Calculated properties

Formula; Symmetry; Functional; Polycrystalline shear modulus in the Voigt-Reuss-Hill approximation [GPa]; VRH-averaged elastic modulus E [GPa]
FeNiB; Ima2; MACE-MPA-0 (machine-learned potential); 118.9; 305.2